DFT results

## ZrMnPt₂ (P4/mmm, tetragonal), neutral vacancy on the Mn sublattice, 32-atom cell, from the pure elements
r²SCAN+rVV10 results
remark: doubtful: it includes the strain energy of another functional's geometry
E_form: 1.32 eV

## Cs₂NaAlF₆ (Fm3̄m, cubic), neutral Na on the Al site, 40-atom cell, from the pure elements
DFT-PBEsol results
E_form: 10.72 eV

## Fe5Co6Si (Immm), neutral Co vacancy (14-fold site), 24-atom cell, from the pure elements
DFT-PBEsol results
E_form: 1.39 eV

## Sb3AsTe3 (C2/m), neutral Sb-on-As antisite, 42-atom cell, from the pure elements
TM results
remark: doubtful: it includes the strain energy of another functional's geometry
E_form: -0.17 eV

## K₂RuO₂F₄ (C2/m, monoclinic), neutral H interstitial defect, 36-atom cell, from the pure elements
DFT-HSE06 results
remark: doubtful: it includes the strain energy of another functional's geometry
E_form: -1.50 eV

## TiIrRhGa (I4̄m2, tetragonal), neutral Rh on the Ti site, 32-atom cell, from the pure elements
DFT-HSE06 results
remark: doubtful: it includes the strain energy of another functional's geometry
E_form: 2.43 eV

## Pt₅Se₈Te₂ (P3m1, trigonal), neutral vacancy on the Se sublattice (site 8 of 8), 45-atom cell, from the pure elements
rVV10 results
remark: doubtful
E_form: 1.66 eV

## TaSn2S3Se3 (P3m1), neutral S-on-Se antisite (site 1 of 3), 36-atom cell, from the pure elements
r²SCAN+D3(BJ) results
E_form: -0.36 eV

## Al₆P₂AsSb₃ (P3m1, trigonal), neutral vacancy on the Al sublattice (next to 3 P and 1 Sb), 48-atom cell, from the pure elements
DFT-r2SCAN results
remark: doubtful
E_form: 3.81 eV

## Ti₅V₈ (R3̄m, rhombohedral), neutral O interstitial defect, 52-atom cell, Ti-rich
DFT-PBEsol results
E_form: -5.01 eV

## Ca₆RhPt (Amm2, orthorhombic), neutral vacancy on the Ca sublattice (site 2 of 4), 24-atom cell, from the pure elements
DFT-PBEsol results
E_form: 1.82 eV

## HfZrMnFe (F-43m), neutral Zr-on-Mn antisite, 32-atom cell, from the pure elements
DFT-r2SCAN results
remark: doubtful: it includes the strain energy of another functional's geometry
E_form: 2.12 eV